Q: What does RPBE at r2SCAN's lattice give for N on O's site in rutile GeO2 (P42/mnm) (charge -1, C2v symmetry, local vibrational mode: the only one) (remark: its lab check passed, but had no case like this)?
A: The harmonic frequency is 994 cm-1.

Q: What does RPBE give for diffusion of the pair of substitutional Ru and a vacancy on Al sites along the Σ3 (111)[1-10] symmetric tilt grain boundary in CsCl-type IrAl (remark: not checked against measurements; not relaxed in its magnetic state)?
A: The E_seg relative to the same defect in bulk IrAl (negative = bound) is 0.27 eV.